First-principles data

Ni3Pd3Si2P (P-62m, hexagonal) / LDA / theoretical E_gap: 0.0 eV
lithium metavanadate (R3c, rhombohedral) / r2SCAN+rVV10 / atomic volume: 9 Å^3/atom
AgSnTeI (P3m1, trigonal) / r2SCAN / crystal density: 5.80 g/cm^3 / energy above the convex hull of competing phases: 53 meV/atom / E_coh per atom: 2.67 eV per atom
In4NbMoS4 (Pm) / rev-vdW-DF2 / magnetization M: 0.0 μB per atom
rhombohedral K2Sn2O3 (R-3m) / r2SCAN+rVV10 / theoretical E_gap: 1.2 eV
Cs2MgSiO4 (Cmc21, orthorhombic) / r2SCAN / magnetization M: 0.0 μB per atom
HgAsO3 (P-31m) / r2SCAN+rVV10 / atomic volume: 16 Å^3/atom
Na2PtH2 (Immm) / r2SCAN / electron-phonon resistivity at 300 K: 9 μΩ cm
PaAu2Cd (Fm-3m, cubic) / r2SCAN / crystal density: 14.44 g/cm^3 / energy above the convex hull of competing phases: 43 meV/atom / E_coh per atom: 3.97 eV per atom / DOS(E_F): 0.86 per eV per atom
LiNi3O4 (I4/mmm, tetragonal) / r2SCAN+U / heat of formation: -1.3 eV per atom
thorium nitride bromide (P4/nmm, tetragonal) / rev-vdW-DF2 / heat of formation: -2.1 eV per atom
RbTlPb2F6 (Amm2) / r2SCAN / atomic volume: 21 Å^3/atom
Ba2MgCd2As4 (C2/m, monoclinic) / r2SCAN+rVV10 / magnetization M: 0.0 μB per atom
Sc2MgH2 (I4/mmm, tetragonal) / r2SCAN / magnetization M: 0.0 μB per atom
Pa2CN2 (P-3m1, trigonal) / r2SCAN / rigidity modulus: 94 GPa / Young's modulus: 246 GPa
Li3RhH4 (Cmcm, orthorhombic) / r2SCAN / theoretical E_gap: 0.5 eV